First-principles data

With rev-vdW-DF2, we obtain for the H/Mo(111) penetration TS (the weakest-bound atom of a 9.7 H atoms/nm² adlayer (5 per cell), others kept on the surface, between its most stable site within 2.15 Å below the surface and that 2.15–4.3 Å deep) a lower frequency of the two H modes orthogonal to the reaction coordinate in a rigid host of 1263 1/cm and a frequency ν of the stiffer of the two H vibrations perpendicular to the diffusion path, host held fixed of 2055 1/cm.

Calculations on subsurface interstitial H in stepped Rh(211) (most favorable subsurface site in the 2.15–4.3 Å depth range for the most weakly adsorbed atom at a coverage of 15.5 H atoms per nm² (11 per supercell), the rest left on the surface) with rev-vdW-DF2 yield a frequency ν of the softest of the three localized H modes with the host held fixed of 588 1/cm, a middle of three vibrational eigenfrequencies with only the H atom free to move of 597 1/cm and a frozen-host frequency of the hardest of the three vibrational modes of the hydrogen atom of 619 1/cm.

With rev-vdW-DF2, we obtain for an interstitial H atom beneath the Pd(111) surface (most favorable subsurface site in the 2.15–4.3 Å depth range for the most weakly adsorbed atom at a coverage of 15.1 H atoms per nm² (9 per supercell), the rest left on the surface) a frequency ν of the softest of the three localized H modes with the host held fixed of 302 1/cm, a middle of three vibrational eigenfrequencies with only the H atom free to move of 308 1/cm and a frozen-host frequency of the hardest of the three vibrational modes of the hydrogen atom of 362 1/cm.

Calculations on the transition state for diffusion of H into the Si-terminated ZrSi2(021) surface (axes c < a < b, the most weakly bound atom of an adsorbed layer of 9.8 H atoms/nm² (6 per cell), with the others left on the surface, between its most stable site up to 2.58 Å deep and that 2.58 to 5.16 Å deep) with rev-vdW-DF2 yield a lower frequency of the two H modes orthogonal to the reaction coordinate in a rigid host of 1049 1/cm and a frequency ν of the stiffer of the two H vibrations perpendicular to the diffusion path, host held fixed of 1137 1/cm.